Crystal & Space group & System & Method & Remark & Valence band maximum below the vacuum level [eV] \\
\hline
monoclinic YBi2SbS6 & Cm, no. 8 & atomically thin sheet, 1 layer thick & r2SCAN+rVV10 & doubtful & 6.12 \\
rhombohedral Sb2Se2Te & R3m, no. 160 & atomically thin sheet, 1 layer thick & r2SCAN+D4 & doubtful & 5.06 \\
orthorhombic MgZn2Se3 & Imm2, no. 44 & (010)-oriented surface, film 12.2 angstroms in thickness & DFT-PBE & - & 6.04 \\
orthorhombic Bi2Se3 & Pnma & (100) surface, 17.5 Å film & DFT-PBE & - & 5.35 \\
GeSb2S2Te2 & - & neutral S-on-Te antisite (next to 3 Sb) in a sheet, 28-atom cell & DFT-PBEsol & doubtful & 5.18 \\
tetragonal ordered InAs0.4Sb0.6 & I-4m2, no. 119 & (100)-oriented surface, film 6.9 angstroms in thickness & DFT (LDA) & - & 4.76 \\
HfO2 & - & (001) film, about 10 Å thick, with Se for the outermost O & DFT (LDA) & - & 6.43 \\
monoclinic AlBNAs & Cm, no. 8 & (010)-oriented surface, film 5.3 angstroms in thickness & DFT (LDA) & doubtful: the cells may differ in a second way, such as a distortion that only some of them made, so their differences needn't come from the stated change & 5.43 \\